Simulation summary

free-standing (100) slab of polar orthorhombic (Pca21) ZrO2 with 6 cation layers, polar axis along c, 2 H2O adsorbed on each surface per 26 Å² cell by HSE06 on r2SCAN+rVV10 geometries (remark: not checked against measurements) -> energy relative to the bulk monoclinic (P21/c) phase and free H2O at 0 K 59.1 meV per cation, energy of the crystal that it was cut from relative to the bulk monoclinic (P21/c) phase 62.7 meV per cation
Pbcn HfO2 (001) slab in vacuum (6 cation layers), indexed in a 4.9 × 5.7 × 5.2 Å basis, double-sided H2O adsorption, 2 per side per 28 Å² cell by PBEsol on r2SCAN+rVV10 geometries (remark: not checked against measurements) -> energy relative to the bulk monoclinic (P21/c) phase and free H2O at 0 K 40.6 meV per cation, energy of the crystal that it was cut from relative to the bulk monoclinic (P21/c) phase 133.1 meV per cation